First-principles data

Formula & Space group & Case & Theory & Remark & Result \\
\hline
Ca2 Mn1 O3 & Fddd & - & hybrid DFT (HSE06) & - & site magnetic moment (max.) 4.34 μB; spontaneous magnetization 0.00 T; energy of the lowest non-ferromagnetic order relative to the ferromagnetic state -10 meV per magnetic atom \\
B11 Cr4 & R3m & - & DFT-PBE & - & cell volume per atom 7.5 A^3/atom \\
Cu2GaAlSe4 & Pc & - & hybrid DFT (HSE06) & - & calculated direct band gap 1.69 eV \\
L21 Co2TiGe & - & double counting: fixed, kelvin: 600 & PBEsol+DMFT at 600 K with a fixed double counting & - & DMFT magnetic-ion character of the band-edge states (lesser of the two edge values, 0 if there is no gap or a broad band defines it) 0.0 %; average long-lived magnetic moment of the Co atoms from DMFT 0.5 μB \\
F6 Li5 Na1 & P-3m1 & - & hybrid DFT (HSE06) & - & cell volume per atom 8.8 A^3/atom \\
BeCO3 & I-4 & - & DFT (r2SCAN) & without LO-TO splitting & maximum zone-center phonon frequency (no LO-TO splitting) 1698 cm^-1 \\
YTa2C2 & R-3m & - & DFT-PBE & - & ρ 10.75 g/cc; E_compound − E_competing phases 62 meV per atom; E_coh per atom 7.71 eV/atom; D(EF) 0.39 per eV per atom \\
F6 Ti1 Zr1 & Fm-3m & - & DFT-PBE & - & ΔEf -3.40 eV/atom \\